Calculated properties

At the PBEsol level, cobalt blue (Al2CoO4) (on the lattice of CoFe2O4) (remark: doubtful) shows a net moment of 0.43 μB/atom. At the LDA+U level, MnCuLi4O4 (P2/m, monoclinic) shows a net moment of 0.51 μB/atom. At the PBEsol level, FeCo (Cmmm, orthorhombic) (at 6 GPa) shows a net moment of 2.12 μB/atom. As measured, FeCo (Pm-3m) at ambient pressure has a saturation moment per atom of 2.42 μB (ordered alloy). According to PBE, a two-dimensional (2D) nanosheet of VSe2 (-0.5% uniaxial strain along a shortest lattice vector) (remark: not the ground state; doubtful) has a net moment of 0.20 μB/atom.